Calculated properties

gamma-InSe [R3m], -1% uniaxial strain along [1-100]
functional: GW (G0W0@HSE06)
calculated band gap: 1.66 eV
observed: unstrained InSe (γ, R3m): band gap = 1.29 eV

Ta2Nb3Mn [R-3m]
functional: WC
calculated band gap: 0.00 eV

Cd1 La3 O1 [Pm-3m]
functional: optB88-vdW
calculated band gap: 0.00 eV

Ag1 Au1 Cl1 I1 [Cm]
functional: WC
calculated band gap: 1.50 eV

NaPtPO4 [I4/mcm]
functional: HSE06
calculated band gap: 4.12 eV

I2 Se2 Ti1 [C2/m]
functional: LDA
calculated band gap: 0.65 eV

ordered GaMo0.5W0.5O4F [P-4m2], +1.6% [100] uniaxial strain, lateral dimensions fixed
functional: PBEsol
calculated band gap: 3.11 eV

Mg1 Pb3 S5 Sn1 [R3m], ε_[0001] = -2.4%, uniaxial
functional: rVV10
calculated band gap: 0.25 eV

Fe2 Si1 [P-3m1], +1% (0001) biaxial strain
functional: PBEsol+DMFT
calculated band gap: 0.00 eV

RbIn2 [Imma]
functional: PBEsol
calculated band gap: 0.00 eV

KAg2PO4 [I-42m]
functional: CAM-B3LYP+SOC
calculated band gap: 5.78 eV

ordered TiS0.4Se1.2Te0.4 [P3m1], +2% (0001) biaxial strain
functional: r²SCAN+rVV10
calculated band gap: 0.00 eV

Ba2 Pb1 Sr1 Te4 [P2/m]
functional: v2-sregTM
calculated band gap: 2.03 eV

β-cristobalite SiO2 [I-42d], -0.8% (001) biaxial strain
functional: r²SCANh
calculated band gap: 7.49 eV
observed: unstrained SiO2 (quartz, P3121): band gap = 9.0 eV (approximate)

F4 In1 K1 Tl2 [Pm]
functional: WC
calculated band gap: 2.18 eV

CuGaSe2 [I-42d], on the lattice of CuInSe2
functional: PBEsol
calculated band gap: 0.00 eV
observed: unstrained CuGaSe2 (chalcopyrite, I-42d): band gap = 1.68 eV